DFT results

| formula | system | theory | WBI between Ni and the donor N atom in the ligand ring | lowest Ni–H2O bond order (Wiberg) | max. WBI(Ni–OH2) |
|---|---|---|---|---|---|
| [Ni(C7H5N2)(H2O)5]+ in aqueous media | octahedral, triplet, ligand bound by 1 ring N; ligand, in any protonation state: benzimidazole | ωB97M-V/SMD//B3LYP-D4 with no outer waters | 0.28 | 0.14 | 0.15 |